Within r2SCAN meta-GGA, ScTi5N4 (Pmmm, orthorhombic) is found to have a shear modulus of 135 GPa and a Young's modulus of 330 GPa. Within r2SCAN meta-GGA, Ni2ZnSi (Fm-3m, cubic) is found to have a shear modulus of 54 GPa and a Young's modulus of 148 GPa. Within r2SCAN meta-GGA, Pt5Cd2AlSi7 (P3m1, trigonal) is found to have a shear modulus of 25 GPa and a Young's modulus of 71 GPa. hingganite YBeSiO4(OH) was studied in r2SCAN meta-GGA, where its shear modulus equals 76 GPa and its Young's modulus equals 189 GPa.